* HgCdS2 [P3m1, No. 156], biaxial ε∥ = -1.2%, (10-10) plane: DFT (PBE) lowest optical phonon at the zone centre (negative if imaginary) 35.37 cm⁻¹
* Li4BaN2 [I41/amd]: MACE-MPA-0 (machine-learned potential) lowest optical phonon at the zone centre (negative if imaginary) 49.85 cm⁻¹
* SnGeO4 [I-4m2, No. 119], +1.2% [001] uniaxial strain: PET-OMAD-S (machine-learned potential) lowest optical phonon at the zone centre (negative if imaginary) 147.4 cm⁻¹
* Ag4AuNiSn2 [P-4m2]: PET-OMat-S (machine-learned potential) lowest optical phonon at the zone centre (negative if imaginary) 50.67 cm⁻¹